First-principles data

Compound  Symmetry  Theory  Direct absorption onset at α = 1 μm⁻¹ [eV]  Computed blueshift of the absorption onset from the bandgap [eV]  Direct absorption onset at α = 10 μm⁻¹ [eV]  Direct absorption coefficient at 589 nm [per μm]  Theoretical maximum power conversion efficiency of a 0.5 μm thick solar cell from direct absorption [%]
YbAlO3  Pnma  r²SCAN shifted to the HSE06 gap  4.62  0.04  4.69  0.00  0.0
Fe(NH3)2PO4  Pnma, orthorhombic  r²SCAN+U shifted to the HSE06 gap  4.10  0.02  4.16  0.00  0.0